- GeTiO$_{4}$ (P6$_{3}$mc): HSE06 (remark: doubtful: it includes the strain energy of another functional's geometry) energy difference ΔE with respect to the P$\bar{6}$m2 ordered configuration -11.41 meV atom⁻¹